Task: estimate the r2SCAN+rVV10 result for cubic zinc-blende AlN with 12.5% of the cations substituted by Be and 12.5% by Hf (fully relaxed, single Al36Be6Hf6N48 SQS) (remark: not checked against measurements).
Answer: energy relative to the wurtzite phase 43.7 meV per formula unit

Q: What does r2SCAN+rVV10//rev-vdW-DF2 give for the elementary step CH3CH(CH2)NH2* + * → CH2CH(CH2)NH2* + H* on NiAl(100) with Al termination (remark: the same calculation in rev-vdW-DF2 missed its lab check)?
A: The activation barrier from the adsorbed reactant is 1.46 eV.

Task: estimate the harmonic transition-state theory on optB88-vdW//rev-vdW-DF2 result for the aluminum–F bond-breaking step Al(CH3CH(CH2)CH3)F* → Al(CH3CH(CH2)CH3)* + F* on the Al-terminated D023 ZrAl3(110) slab (remark: the same calculation in rev-vdW-DF2 missed its lab check on barriers).
Answer: log10 of the forward rate constant in s⁻¹ (200 °C) 8.8, log10 of the forward rate constant in s⁻¹ (300 °C) 9.5, log10 of the forward rate constant in s⁻¹ (400 °C) 10.1 and log10 of the backward rate constant in s⁻¹ (300 °C, per site at unit coverages) 11.4

Task: estimate the DFT-HSE06 result for Re on Al's site in alpha-Al2O3 (R-3c) (net spin 3 μB at charge +1 and 2 μB at charge 0) (remark: from an extrapolated curve; such barriers missed their lab check, and real ones can be far lower).
Answer: classical capture barrier from the configuration-coordinate curves (electron capture at charge +1) 1.31 eV

Q: What does r2SCAN with a full core hole give for an O atom (neighbours Ga at 2.00 Å (which has 5 O), In at 2.06 Å (6 O), In at 2.11 Å (6 O), In at 2.20 Å (6 O)) in amorphous In-Ga-Zn-O (In:Ga:Zn = 3:2:1) (quenched sample no. 2, free of defects, convolved with a 1 eV broadening function, energies calibrated on the observed peak of ZnO) (remark: such values missed their lab check; a learned potential made the glass)?
A: The onset of the O K-edge absorption (where the cross-section reaches 0.25 Mb) is 532.28 eV, the centroid of the O K-edge absorption (over 528 to 548 eV) is 538.63 eV, the peak energy of the O K-edge absorption (1st of 2 peaks) is 533.9 eV and the peak energy of the O K-edge absorption (2nd of 2 peaks) is 536.7 eV.

Q: What does HSE06 on r2SCAN geometries give for cobalt interstitial in amorphous ZrSiO4 (q = +3, E_F = E_g/2 above the VBM, average of the lowest-energy sites of all cells) (remark: not checked against measurements; a learned potential made the glass)?
A: The solution energy (against a free Co atom) is -2.45 eV.

Task: estimate the DFT-r2SCAN result for an O atom (bonded to 2 In, 1 Ga and 1 Zn; 3.78 Å from the defect) at interstitial H (charge -1; as a hydroxyl; nearest metals Ga at 2.5 Å, Ga at 2.5 Å, Ga at 2.8 Å, In at 2.8 Å and In at 3.0 Å) in amorphous In-Ga-Zn-O (In:Ga:Zn = 1:2:1) (remark: not checked against measurements; a learned potential made the glass; it may ionize in a larger cell; metals trap two of the electrons, and in HSE06 such forms are almost never as stable as charge +1; includes a lasting rearrangement of the glass; without the cell's charged background, about 0.2 eV higher per unit of positive charge; with the core hole its sign may differ).
Answer: initial-state O 1s binding-energy shift (relative to its element's mean in the defect-free film) 0.58 eV and initial-state O 1s binding-energy shift (relative to the same atom without the defect) 0.12 eV

Task: estimate the ωB97M-V/SMD//B3LYP-D4 result for the third TS in the Si-N bond-breaking reaction between HF2⁻(aq) and the SiCN model cluster SiF3-N(CH3)2 (3 further explicit waters, etchant at 1 mol/L, associative path; at this point: Si-F forms).
Answer: Si-N Wiberg bond order (bond to the leaving group) 0.46, intrinsic atomic orbital charge on the central Si 2.03 e, intrinsic atomic orbital charge on the leaving N -0.49 e and Si-F Wiberg bond order (forming bond) 0.05

Q: What does ωB97M-V//ωB97X-D3(BJ) give for the gas-phase dissociation NbF4(NHtBu) → NbF4 + NHtBu (remark: not checked against measurements)?
A: The bond dissociation energy at 0 K is 3.27 eV.

Q: What does DFT-r2SCAN give for vanadium (V, which isn't a vacancy) on Cd's site in zinc-blende CdS (F-43m)?
A: The unpaired electrons (charge +2) is 1, the unpaired electrons (charge +1) is 2, the unpaired electrons (charge 0) is 3, the local moment on the V atom (charge +2, in its PAW sphere) is 1.10 μB, the local moment on the V atom (charge +1, in its PAW sphere) is 1.85 μB and the local moment on the V atom (charge 0, in its PAW sphere) is 2.46 μB.

Task: estimate the RPBE on rescaled r2SCAN geometries result for a suspended (111)-oriented film, 1.18 nm in thickness, of Mo (#229) (13 atomic planes, ordered array of 5.8 F adatoms per nm² on the upper surface) (remark: not checked against measurements).
Answer: adsorption energy per F atom (against ½ F2, negative if bound, without zero-point energy) -3.95 eV

Q: What does DFT-PBEsol give for an α-In2Se3-type monolayer of Ga2Se2Te (Se-Ga-Se-Ga-Te from the bottom) (a polar AbBaC stacking with its lattice relaxed independently, compared with the polar form whose tetrahedral metal is at the bottom) (remark: not checked against measurements; rough, as the gap is nearly or fully closed; the gap closes away from the polar form, so it's sensitive to the k-mesh)?
A: The energy relative to the polar form is 16.57 meV per 5-atom cell.

Task: estimate the HSE06 on r2SCAN geometries result for heavily arsenic-doped ZnTe (F-43m, 1.1×10²¹ dopant atoms/cm³ on 6.25% of the tellurium sites) (regular array of uncharged dopant atoms, r2SCAN+rVV10-optimized cell of the undoped host, spin-orbit effects omitted) (remark: not checked against measurements).
Answer: shift of the valence band edge on doping (aligned at the host's cores) 0.132 eV, spectral weight kept by the valence band edge 97 %, share of the valence band edge on As 6.5 %, shift of the conduction band edge on doping (aligned at the host's cores) 0.004 eV, spectral weight kept by the conduction band edge 99 % and share of the conduction band edge on As 3.5 %

Task: estimate the r2SCAN ΔSCF on r2SCAN+rVV10 geometries result for an N atom (bonded to H and 2 C, and to Rh of the surface) of intact adsorbed HNEtMe on bare Rh(111) (coverage 1.01 per nm²) (remark: its lab check passed, but had no case like this).
Answer: core-level N 1s binding energy (from the Fermi level, calibrated to one measured line) 399.74 eV

Task: estimate the optB88-vdW on rev-vdW-DF2 geometries result for an ordered monolayer of the phosphonic acid C11H26NO3P (R-PO(OH)2 → RPO3H* + ½ H2, R = 11-aminoundecyl) on bare Ni(111) (3.21 molecules per nm², 1 per cell) (remark: not checked against measurements).
Answer: reaction energy per molecule (from the uncoated surface and the gas, negative if favourable) -2.92 eV

Task: estimate the RPBE at r2SCAN's lattice result for the zirconium–oxygen complex (Zr(In)–O(i)) in bixbyite In2O3 (#206) (charge -1, C1 symmetry, local vibrational mode: the 3rd highest of 5, mostly of atoms other than the defect's O) (remark: its lab check passed, but had no case like this; may lie within the host's longitudinal optical band).
Answer: harmonic wavenumber (80-site cell, one k-point) 673 cm-1